GeMgSSe3Zn (P1) was studied in r2SCAN, where its longitudinal wave speed c_L in a polycrystal equals 4.056 km s⁻¹, its polycrystalline transverse sound velocity equals 2.301 km s⁻¹ and its Debye characteristic temperature from elastic data equals 263.1 K.

Within PBEsol, Cu3InGa2Te6 (Cm) is found to have a longitudinal wave speed c_L in a polycrystal of 3.601 km s⁻¹, a polycrystalline transverse sound velocity of 1.783 km s⁻¹ and a Debye characteristic temperature from elastic data of 196.8 K.

B2 RuSi was studied in PET-OMAD-S (machine-learned potential), where its longitudinal wave speed c_L in a polycrystal equals 6.784 km s⁻¹, its polycrystalline transverse sound velocity equals 3.610 km s⁻¹ and its Debye characteristic temperature from elastic data equals 520.1 K.

Ba4PoTe3 (Pm-3m) was studied in PBEsol, where its longitudinal wave speed c_L in a polycrystal equals 3.124 km s⁻¹, its polycrystalline transverse sound velocity equals 1.766 km s⁻¹ and its Debye characteristic temperature from elastic data equals 167.5 K.

F6MgPb (Fm-3m) was studied in PET-MAD-S 1.6 (machine-learned potential), where its longitudinal wave speed c_L in a polycrystal equals 5.388 km s⁻¹, its polycrystalline transverse sound velocity equals 2.862 km s⁻¹ and its Debye characteristic temperature from elastic data equals 373.6 K.

Cd2Hg2Mg2S5Te (C2) was studied in r2SCAN, where its longitudinal wave speed c_L in a polycrystal equals 3.866 km s⁻¹, its polycrystalline transverse sound velocity equals 1.782 km s⁻¹ and its Debye characteristic temperature from elastic data equals 201.2 K.

Within MACE-MPA-0 (machine-learned potential), Mg4RbSr (F-43m) is found to have a longitudinal wave speed c_L in a polycrystal of 3.946 km s⁻¹, a polycrystalline transverse sound velocity of 2.248 km s⁻¹ and a Debye characteristic temperature from elastic data of 230.6 K.

Within PBEsol, Rb3Cr3Se2S4 (P1) is found to have a longitudinal wave speed c_L in a polycrystal of 4.702 km s⁻¹, a polycrystalline transverse sound velocity of 2.683 km s⁻¹ and a Debye characteristic temperature from elastic data of 317.8 K.